DFT results

With PET-OMat-S (machine-learned potential), we obtain for AlSc2La2N5 (R3m) a min. optical phonon freq. at Γ (imag. as negative) of -68.06 cm-1. Calculations on AlGa2InSb4 (Cm) with r²SCAN yield a min. optical phonon freq. at Γ (imag. as negative) of 40.45 cm-1. With PBEsol, we obtain for SrLaAg2Ga2 (P-3m1) (remark: doubtful: it relaxed to a cell whose proportions differ from the given one's by over 8%) a min. optical phonon freq. at Γ (imag. as negative) of 67.18 cm-1. Calculations on Pb2GeSn (P3m1) with LDA yield a min. optical phonon freq. at Γ (imag. as negative) of 22.46 cm-1.